Task: estimate the PBEsol result for the sodium barium strontium nitride Na3BaSrN (P3m1).
Answer: electron-phonon resistivity at 300 K along the direction of highest conductivity 10.20 μΩ cm, ratio of the largest to the smallest principal resistivity 9.52, phonon-limited electrical resistivity at 77 K from the Ziman formula 2.69 μΩ cm, temperature coefficient of resistivity (TCR) due to electron-phonon scattering at 300 K 0.356 % per K, electron momentum relaxation time at 300 K (Drude model) 24.3 fs and DFT-PBEsol intraband plasma frequency 3.72 eV

Task: estimate the PBEsol result for barium digermanide (BaGe2) (P-3m1).
Answer: electron-phonon resistivity at 300 K along the direction of highest conductivity 35.21 μΩ cm, ratio of the largest to the smallest principal resistivity 2.65, phonon-limited electrical resistivity at 77 K from the Ziman formula 7.72 μΩ cm, temperature coefficient of resistivity (TCR) due to electron-phonon scattering at 300 K 0.36 % per K, electron momentum relaxation time at 300 K (Drude model) 24.2 fs and DFT-PBEsol intraband plasma frequency 2.13 eV

Q: What does PBEsol give for the Ba-Mg-Sn compound BaMgSn (P4/nmm)?
A: The electron-phonon resistivity at 300 K along the direction of highest conductivity is 48.01 μΩ cm, the ratio of the largest to the smallest principal resistivity is 4.40, the phonon-limited electrical resistivity at 77 K from the Ziman formula is 12.63 μΩ cm, the temperature coefficient of resistivity (TCR) due to electron-phonon scattering at 300 K is 0.35 % per K, the electron momentum relaxation time at 300 K (Drude model) is 33.4 fs and the DFT-PBEsol intraband plasma frequency is 1.50 eV.

Task: estimate the r2SCAN result for CaRhIn5 (P4/mmm).
Answer: electron-phonon resistivity at 300 K along the direction of highest conductivity 14.85 μΩ cm, ratio of the largest to the smallest principal resistivity 1.29, r2SCAN electron-phonon resistivity at 77 K in the Ziman approximation 3.23 μΩ cm, r2SCAN phonon-limited TCR at 300 K 0.35 % per K, Drude relaxation time at 300 K (r2SCAN) 12.0 fs and r2SCAN plasma frequency 5.03 eV

Q: What does PBEsol give for the Li-Ag-In compound Li2Ag5In (P4/mmm)?
A: The electron-phonon resistivity at 300 K along the direction of highest conductivity is 4.33 μΩ cm, the ratio of the largest to the smallest principal resistivity is 1.27, the phonon-limited electrical resistivity at 77 K from the Ziman formula is 0.95 μΩ cm, the temperature coefficient of resistivity (TCR) due to electron-phonon scattering at 300 K is 0.36 % per K, the electron momentum relaxation time at 300 K (Drude model) is 16.5 fs and the DFT-PBEsol intraband plasma frequency is 7.66 eV.

Task: estimate the PBEsol result for LuAl2GeSi (P3m1).
Answer: electron-phonon resistivity at 300 K along the direction of highest conductivity 8.96 μΩ cm, ratio of the largest to the smallest principal resistivity 10.93, phonon-limited electrical resistivity at 77 K from the Ziman formula 1.98 μΩ cm, temperature coefficient of resistivity (TCR) due to electron-phonon scattering at 300 K 0.37 % per K, electron momentum relaxation time at 300 K (Drude model) 15.1 fs and DFT-PBEsol intraband plasma frequency 5.02 eV

Task: estimate the PBEsol result for BaCuP (P63/mmc).
Answer: electron-phonon resistivity at 300 K along the direction of highest conductivity 39.04 μΩ cm, ratio of the largest to the smallest principal resistivity 2.40, phonon-limited electrical resistivity at 77 K from the Ziman formula 7.66 μΩ cm, temperature coefficient of resistivity (TCR) due to electron-phonon scattering at 300 K 0.36 % per K, electron momentum relaxation time at 300 K (Drude model) 23.7 fs and DFT-PBEsol intraband plasma frequency 2.06 eV

Q: What does r2SCAN give for La2PI2 (P-3m1)?
A: The electron-phonon resistivity at 300 K along the direction of highest conductivity is 36.90 μΩ cm.

Q: What does PBEsol give for the lithium titanium boride Li4TiB4 (P-3m1)?
A: The electron-phonon resistivity at 300 K along the direction of highest conductivity is 10.19 μΩ cm, the ratio of the largest to the smallest principal resistivity is 2.48, the phonon-limited electrical resistivity at 77 K from the Ziman formula is 0.99 μΩ cm, the temperature coefficient of resistivity (TCR) due to electron-phonon scattering at 300 K is 0.45 % per K, the electron momentum relaxation time at 300 K (Drude model) is 20.1 fs and the DFT-PBEsol intraband plasma frequency is 4.37 eV.

Task: estimate the r2SCAN result for the La-Ga compound LaGa2 (P6/mmm).
Answer: electron-phonon resistivity at 300 K along the direction of highest conductivity 44.21 μΩ cm

Task: estimate the PBEsol result for the sodium nickel copper phosphide NaNiCuP2 (I-4m2).
Answer: electron-phonon resistivity at 300 K along the direction of highest conductivity 10.36 μΩ cm, ratio of the largest to the smallest principal resistivity 1.53, phonon-limited electrical resistivity at 77 K from the Ziman formula 1.73 μΩ cm, temperature coefficient of resistivity (TCR) due to electron-phonon scattering at 300 K 0.386 % per K, electron momentum relaxation time at 300 K (Drude model) 16.7 fs and DFT-PBEsol intraband plasma frequency 4.66 eV

Task: estimate the PBEsol result for the thorium beryllium hydride ThBe2H2 (P-3m1).
Answer: electron-phonon resistivity at 300 K along the direction of highest conductivity 9.30 μΩ cm, ratio of the largest to the smallest principal resistivity 2.71, phonon-limited electrical resistivity at 77 K from the Ziman formula 1.30 μΩ cm, temperature coefficient of resistivity (TCR) due to electron-phonon scattering at 300 K 0.50 % per K, electron momentum relaxation time at 300 K (Drude model) 55.1 fs and DFT-PBEsol intraband plasma frequency 2.35 eV

Q: What does PBEsol give for the Th-Ir-Sn compound ThIrSn (P-62m)?
A: The electron-phonon resistivity at 300 K along the direction of highest conductivity is 22.73 μΩ cm, the ratio of the largest to the smallest principal resistivity is 2.44, the phonon-limited electrical resistivity at 77 K from the Ziman formula is 7.97 μΩ cm, the temperature coefficient of resistivity (TCR) due to electron-phonon scattering at 300 K is 0.34 % per K, the electron momentum relaxation time at 300 K (Drude model) is 24.3 fs and the DFT-PBEsol intraband plasma frequency is 2.32 eV.

Task: estimate the r2SCAN result for the lanthanum nickel arsenide LaNiAs (P-6m2).
Answer: electron-phonon resistivity at 300 K along the direction of highest conductivity 49.35 μΩ cm, ratio of the largest to the smallest principal resistivity 1.90, r2SCAN electron-phonon resistivity at 77 K in the Ziman approximation 10.45 μΩ cm, r2SCAN phonon-limited TCR at 300 K 0.35 % per K, Drude relaxation time at 300 K (r2SCAN) 15.3 fs and r2SCAN plasma frequency 2.34 eV

Q: What does PBEsol give for the potassium cerium nickel phosphide KCeNi2P2 (P-3m1)?
A: The electron-phonon resistivity at 300 K along the direction of highest conductivity is 16.69 μΩ cm, the ratio of the largest to the smallest principal resistivity is 78.84, the phonon-limited electrical resistivity at 77 K from the Ziman formula is 3.59 μΩ cm, the temperature coefficient of resistivity (TCR) due to electron-phonon scattering at 300 K is 0.38 % per K, the electron momentum relaxation time at 300 K (Drude model) is 30.0 fs and the DFT-PBEsol intraband plasma frequency is 2.56 eV.

Task: estimate the PBEsol result for CsCu4P2 (Cmmm).
Answer: electron-phonon resistivity at 300 K along the direction of highest conductivity 14.59 μΩ cm, ratio of the largest to the smallest principal resistivity 14.91, phonon-limited electrical resistivity at 77 K from the Ziman formula 4.14 μΩ cm, temperature coefficient of resistivity (TCR) due to electron-phonon scattering at 300 K 0.36 % per K, electron momentum relaxation time at 300 K (Drude model) 11.4 fs and DFT-PBEsol intraband plasma frequency 4.26 eV

Task: estimate the PBEsol result for the thallium titanium tantalum selenide TlTiTaSe4 (P3m1).
Answer: electron-phonon resistivity at 300 K along the direction of highest conductivity 68.51 μΩ cm, ratio of the largest to the smallest principal resistivity 22.97 and 300 K nanowire resistivity for a square cross section 8 nm on a side 85.6 μΩ cm

Task: estimate the r2SCAN result for AlB2-type yttrium diboride.
Answer: electron-phonon resistivity at 300 K along the direction of highest conductivity 14.10 μΩ cm, ratio of the largest to the smallest principal resistivity 1.11, r2SCAN electron-phonon resistivity at 77 K in the Ziman approximation 1.00 μΩ cm, r2SCAN phonon-limited TCR at 300 K 0.481 % per K, Drude relaxation time at 300 K (r2SCAN) 12.4 fs and r2SCAN plasma frequency 5.21 eV

Q: What does r2SCAN give for the calcium palladium phosphide CaPd2P2 (I4/mmm)?
A: The electron-phonon resistivity at 300 K along the direction of highest conductivity is 11.78 μΩ cm, the ratio of the largest to the smallest principal resistivity is 2.64, the r2SCAN electron-phonon resistivity at 77 K in the Ziman approximation is 3.48 μΩ cm, the r2SCAN phonon-limited TCR at 300 K is 0.362 % per K, the Drude relaxation time at 300 K (r2SCAN) is 9.4 fs and the r2SCAN plasma frequency is 5.10 eV.

Task: estimate the PBEsol result for the Mg-Rh-Ga compound MgRh2Ga (Fm-3m).
Answer: electron-phonon resistivity at 300 K along the direction of highest conductivity 3.56 μΩ cm, ratio of the largest to the smallest principal resistivity 1.00 and 300 K nanowire resistivity for a square cross section 8 nm on a side 17.9 μΩ cm

Task: estimate the r2SCAN result for the lanthanum copper antimonide LaCuSb2 (P4/nmm).
Answer: electron-phonon resistivity at 300 K along the direction of highest conductivity 29.02 μΩ cm, ratio of the largest to the smallest principal resistivity 11.67, r2SCAN electron-phonon resistivity at 77 K in the Ziman approximation 8.84 μΩ cm, r2SCAN phonon-limited TCR at 300 K 0.343 % per K, Drude relaxation time at 300 K (r2SCAN) 5.2 fs and r2SCAN plasma frequency 4.76 eV

Task: estimate the PBEsol result for the Pd-Cu-In compound Pd2CuIn (P4/mmm).
Answer: electron-phonon resistivity at 300 K along the direction of highest conductivity 4.94 μΩ cm, ratio of the largest to the smallest principal resistivity 1.71, phonon-limited electrical resistivity at 77 K from the Ziman formula 1.30 μΩ cm, temperature coefficient of resistivity (TCR) due to electron-phonon scattering at 300 K 0.35 % per K, electron momentum relaxation time at 300 K (Drude model) 29.4 fs and DFT-PBEsol intraband plasma frequency 4.94 eV

Task: estimate the PBEsol result for Fe3Si (Pm-3m).
Answer: electron-phonon resistivity at 300 K along the direction of highest conductivity 43.90 μΩ cm, mean spin polarization of the phonon-limited electrical conductivity -19 %, absolute value of the average spin polarisation of the phonon-limited current 19 % and max. current spin polarization P_max over all directions (e–ph scattering only) 19 %

Q: What does PBEsol give for LaGeBi (Cmcm)?
A: The electron-phonon resistivity at 300 K along the direction of highest conductivity is 10.86 μΩ cm, the ratio of the largest to the smallest principal resistivity is 7.64 and the 300 K nanowire resistivity for a square cross section 8 nm on a side is 29.4 μΩ cm.